Formula, Case, Method, Remark, Result
MoO2Cl2 on Mo(321) with 16.2 preadsorbed B atoms per nm², 1.11 nm² cell, rev-vdW-DF2, this method missed its lab check on clean surfaces; it may split as it lands; an adsorbed state may be short-lived; the search may have missed a lower arrangement of the layer, change in E_ads with respect to the pristine surface (positive = less strongly bound) 2.74 eV
the gas-phase protolysis WCl5 + PH3 → W(PH2)Cl4 + HCl, -, PW6B95-D3(BJ)//ωB97X-D3(BJ), the same calculation in ωB97M-V missed its lab check on activation energies; strong spin-orbit coupling is left out, ΔH‡(298 K) relative to separated reactants on the doublet surface 64.4 kJ/mol
Cl diffusion along the coincidence interface of Mo(110) with Si-terminated 3C-SiC(111), "matched at 6:5 surface cells, rotated by 19.5°, SiC strained by 2.3% and 0.2%", DFT-PBEsol, the same calculation in r2SCAN missed its lab check; an idealized interface, Cl–V pair migration energy along [-111] (Mo sites) 2.46 eV; migration energy of the Cl interstitial or interstitialcy along [-111] 1.46 eV; migration energy of the Cl interstitial or interstitialcy along [1-12] 1.82 eV
"unpassivated, adsorbate-free Ge(001) surface, 2×1", "reaction Bi (second layer) + Ge (top layer) → Bi (top layer) + Ge (second layer) (direct exchange between the top two layers; the two bonded atoms swap places directly, with no adatom or vacancy to help), 2.56 nm² cell", RPBE//r2SCAN+rVV10, "not checked against measurements; its electronic state is in doubt; may be too high, as neighbouring dimers tilt alike at a saddle", reaction barrier 0.61 eV; reverse barrier 1.50 eV